Calculated properties

* orthorhombic H₃O₅LiS (space group Pna2₁): DFT (r2SCAN) maximum phonon frequency 3019 cm-1, highest longitudinal-optic mode frequency at the Brillouin zone centre 3019 cm-1, average phonon wavenumber 837 cm-1, Debye temperature ΘD based on the mean phonon frequency ⟨ω⟩ 1605 K, width of the largest phonon bandgap 844 cm-1, ZPE 155.6 meV atom⁻¹
* MnOF (space group P41212): r²SCAN+U (remark: may be too low, without LO-TO splitting) maximum phonon frequency 668 cm-1
* agmantinite (SnMnAg₂S₄): DFT (r2SCAN) maximum phonon frequency 359 cm-1, highest longitudinal-optic mode frequency at the Brillouin zone centre 359 cm-1, average phonon wavenumber 175 cm-1, Debye temperature ΘD based on the mean phonon frequency ⟨ω⟩ 335 K, width of the largest phonon bandgap 28 cm-1, ZPE 32.5 meV atom⁻¹
* KNaNbOF5 (space group Pna21): DFT (r2SCAN) maximum phonon frequency 959 cm-1, highest longitudinal-optic mode frequency at the Brillouin zone centre 959 cm-1, average phonon wavenumber 269 cm-1, Debye temperature ΘD based on the mean phonon frequency ⟨ω⟩ 517 K, width of the largest phonon bandgap 290 cm-1, ZPE 50.1 meV atom⁻¹